When a (1 1 0)-oriented surface of cubic HfFeRhAl intermetallic (space group F-43m, no. 216) (8.6 Å thick layer) is calculated with HSE06, the calculated bandgap energy is 0.0 eV.
When the (100) surface of InAlO3 (space group Pnma) (7.9 Å film) is calculated with HISS+SOC, the calculated bandgap energy is 4.2 eV.